Computed values

amorphous InGaZnO₄ with a low mass density of 5.24 g cm⁻³, Zn atom (bonded to 4 O; to 5 O without the defect; 2.47 Å from the defect) at an O vacancy (charge 0; the missing O was bonded to 2 In and 2 Zn; nearest metals In at 2.1 Å, In at 2.1 Å, Zn at 2.5 Å, Zn at 2.6 Å and Ga at 3.7 Å) by HSE06 on r2SCAN geometries (remark: such values missed their lab check; a learned potential made the glass; includes a lasting rearrangement of the glass) => quadrupole coupling C_Q of ⁶⁷Zn 22.0 MHz
amorphous In-Zn mixed oxide with a molar In-to-Zn ratio of 1:3, Zn atom (bonded to 3 O; 3.08 Å from the defect) at interstitial H (charge -1; as a hydroxyl; nearest metals Zn at 2.3 Å, Zn at 2.4 Å, Zn at 2.5 Å, Zn at 2.7 Å and Zn at 2.9 Å) by HSE06 on r2SCAN geometries (remark: such values missed their lab check; a learned potential made the glass; it may ionize in a larger cell; metals trap two of the electrons, and in HSE06 such forms are almost never as stable as charge +1; includes a lasting rearrangement of the glass) => quadrupole coupling C_Q of ⁶⁷Zn 48.7 MHz
amorphous In-Ga-Zn oxide (In:Ga:Zn = 1:1:2), Zn atom (bonded to 4 O; 3.30 Å from the defect) at interstitial H (charge +1; as a hydroxyl; nearest metals In at 2.5 Å, Zn at 2.5 Å, Zn at 2.5 Å, Ga at 2.9 Å and In at 3.2 Å) by LAK on r2SCAN geometries (remark: such values missed their lab check; a learned potential made the glass) => quadrupole coupling C_Q of ⁶⁷Zn 28.7 MHz
amorphous In-Ga-Zn oxide (In:Ga:Zn = 4:2:3), Zn atom (bonded to 5 O; 3.33 Å from the defect) at an O vacancy holding one H (charge -1; as H on metal; the missing O was bonded to 2 In and 1 Zn; nearest metals In at 1.7 Å, In at 2.1 Å, Zn at 2.1 Å, In at 3.4 Å and In at 3.5 Å) by HSE06 on r2SCAN geometries (remark: such values missed their lab check; a learned potential made the glass; metals trap two of the electrons, and in HSE06 such forms are almost never as stable as charge +1) => quadrupole coupling C_Q of ⁶⁷Zn 20.4 MHz
amorphous phase of In-Ga-Zn-O with 2:1:3 cation stoichiometry, Zn atom (bonded to 4 O; 3.06 Å from the defect) at interstitial H (charge -1; as a hydroxyl; nearest metals Zn at 2.4 Å, Zn at 2.5 Å, In at 2.6 Å, In at 2.6 Å and In at 2.7 Å) by r2SCAN (remark: such values missed their lab check; a learned potential made the glass; metals trap two of the electrons, and in HSE06 such forms are almost never as stable as charge +1; includes a lasting rearrangement of the glass) => quadrupole coupling C_Q of ⁶⁷Zn 13.2 MHz, field-gradient asymmetry η 0.36
amorphous phase of In-Ga-Zn-O with 1:3:2 cation stoichiometry, Zn atom (bonded to 4 O; 3.85 Å from the defect) at an O vacancy (charge +2; the missing O was bonded to 1 In, 1 Ga and 2 Zn; nearest metals In at 2.4 Å, Zn at 2.5 Å, Zn at 2.8 Å, Ga at 3.0 Å and Ga at 3.3 Å) by HSE06 on r2SCAN geometries (remark: such values missed their lab check; a learned potential made the glass) => quadrupole coupling C_Q of ⁶⁷Zn 26.0 MHz
amorphous phase of In-Ga-Zn-O with 3:1:1 cation stoichiometry, Zn atom (bonded to 4 O at 1.92 to 2.00 Å), defect-free, melt-quenched sample 2 by r2SCAN (remark: such values missed their lab check; a learned potential made the glass) => quadrupole coupling C_Q of ⁶⁷Zn -15.4 MHz, field-gradient asymmetry η 0.48
amorphous phase of In-Ga-Zn-O with 1:3:6 cation stoichiometry, Zn atom (bonded to 4 O; 3.70 Å from the defect) at an O vacancy holding two H (charge +2; as one H on metal and a hydroxyl; the missing O was bonded to 1 Ga and 3 Zn; nearest metals Ga at 1.7 Å, Zn at 2.0 Å, Zn at 2.1 Å, Zn at 2.4 Å and Ga at 3.3 Å) by HSE06 on r2SCAN geometries (remark: such values missed their lab check; a learned potential made the glass; includes a lasting rearrangement of the glass) => quadrupole coupling C_Q of ⁶⁷Zn -19.0 MHz